At the RPBE on r²SCAN geometries level, dissolved Ti in PtAl2 (space group Fm-3m) (rich limits set by the pure elements or spontaneous vacancies, ignoring other compounds) (remark: the same calculation in r2SCAN missed its lab check) shows an activation energy for Al-vacancy-mediated diffusion at equilibrium under Pt-rich conditions, referenced to the most stable site of 1.75 eV and an Al-rich equilibrium activation enthalpy of diffusion via V_Al, with its most stable site as the zero of energy of 3.07 eV.